CuAg<sub>2</sub>PO<sub>4</sub> [P1, triclinic], p-type carriers by r²SCAN+SOC (remark: The undoped crystal's own electrons and holes change the coefficient by 10 μV/K or more up to 10¹⁹ per cm³ at 600 K and up to 10²⁰ at 900 K, and the second set's often at heavier doping and lower temperature too. Those values, of which some even have their sign reversed, hang on the gap, and on giving electrons and holes the same relaxation time. r2SCAN usually makes a gap too narrow. HSE06 gives these bands a gap of 1.60 eV) -> thermoelectric power at 600 K and a carrier density of 1e+18 cm⁻³ 243 μV K⁻¹, thermoelectric power at 600 K and a carrier density of 1e+19 cm⁻³ 552 μV K⁻¹, thermoelectric power at 600 K and a carrier density of 1e+20 cm⁻³ 364 μV K⁻¹, thermoelectric power at 600 K and a carrier density of 1e+21 cm⁻³ 176 μV K⁻¹
Pd<sub>4</sub>TiHf<sub>2</sub>As<sub>4</sub> [Pm, monoclinic], electrons as charge carriers by HSE06+SOC -> thermoelectric power at 600 K and a carrier density of 1e+18 cm⁻³ 9 μV K⁻¹, thermoelectric power at 600 K and a carrier density of 1e+19 cm⁻³ 7 μV K⁻¹, thermoelectric power at 600 K and a carrier density of 1e+20 cm⁻³ -6 μV K⁻¹, thermoelectric power at 600 K and a carrier density of 1e+21 cm⁻³ -46 μV K⁻¹
BiSbTe<sub>3</sub> [P2<sub>1</sub>/m, monoclinic], electrons as charge carriers by r²SCAN+SOC (remark: The undoped crystal's own electrons and holes change the coefficient by 10 μV/K or more up to 10¹⁸ per cm³ at 300 K, up to 10¹⁹ at 600 K and up to 10²⁰ at 900 K, and the second set's often at heavier doping and lower temperature too. Those values hang on the gap, and on giving electrons and holes the same relaxation time. r2SCAN usually makes a gap too narrow. HSE06 gives these bands a gap of 0.33 eV) -> thermoelectric power at 600 K and a carrier density of 1e+18 cm⁻³ -48 μV K⁻¹, thermoelectric power at 600 K and a carrier density of 1e+19 cm⁻³ -129 μV K⁻¹, thermoelectric power at 600 K and a carrier density of 1e+20 cm⁻³ -169 μV K⁻¹, thermoelectric power at 600 K and a carrier density of 1e+21 cm⁻³ -43 μV K⁻¹
Al<sub>2</sub>Sr<sub>3</sub>N<sub>4</sub> [Pnna, orthorhombic], p-type carriers by HSE06+SOC -> thermoelectric power at 600 K and a carrier density of 1e+18 cm⁻³ 760 μV K⁻¹, thermoelectric power at 600 K and a carrier density of 1e+19 cm⁻³ 562 μV K⁻¹, thermoelectric power at 600 K and a carrier density of 1e+20 cm⁻³ 363 μV K⁻¹, thermoelectric power at 600 K and a carrier density of 1e+21 cm⁻³ 161 μV K⁻¹
ordered Ga<sub>0.25</sub>Al<sub>0.75</sub>N [Pmn2<sub>1</sub>, orthorhombic], p-type carriers by HSE06+SOC -> thermoelectric power at 600 K and a carrier density of 1e+18 cm⁻³ 681 μV K⁻¹, thermoelectric power at 600 K and a carrier density of 1e+19 cm⁻³ 484 μV K⁻¹, thermoelectric power at 600 K and a carrier density of 1e+20 cm⁻³ 295 μV K⁻¹, thermoelectric power at 600 K and a carrier density of 1e+21 cm⁻³ 153 μV K⁻¹
La<sub>3</sub>WO<sub>9</sub>B [P6<sub>3</sub>, hexagonal], p-type carriers by r²SCAN+SOC (remark: The holes are so heavy that they may hop rather than move in bands, which the calculation assumes) -> thermoelectric power at 600 K and a carrier density of 1e+18 cm⁻³ 832 μV K⁻¹, thermoelectric power at 600 K and a carrier density of 1e+19 cm⁻³ 633 μV K⁻¹, thermoelectric power at 600 K and a carrier density of 1e+20 cm⁻³ 435 μV K⁻¹, thermoelectric power at 600 K and a carrier density of 1e+21 cm⁻³ 235 μV K⁻¹
ordered Sn<sub>0.5</sub>Ge<sub>0.5</sub>PO<sub>4</sub> [C2/m, monoclinic], p-type carriers by HSE06+SOC -> thermoelectric power at 600 K and a carrier density of 1e+18 cm⁻³ 770 μV K⁻¹, thermoelectric power at 600 K and a carrier density of 1e+19 cm⁻³ 571 μV K⁻¹, thermoelectric power at 600 K and a carrier density of 1e+20 cm⁻³ 373 μV K⁻¹, thermoelectric power at 600 K and a carrier density of 1e+21 cm⁻³ 180 μV K⁻¹
CaP2N4 [Cc], holes by HSE06+SOC -> thermoelectric power at 600 K and a carrier density of 1e+18 cm⁻³ 706 μV K⁻¹, thermoelectric power at 600 K and a carrier density of 1e+19 cm⁻³ 508 μV K⁻¹, thermoelectric power at 600 K and a carrier density of 1e+20 cm⁻³ 312 μV K⁻¹, thermoelectric power at 600 K and a carrier density of 1e+21 cm⁻³ 128 μV K⁻¹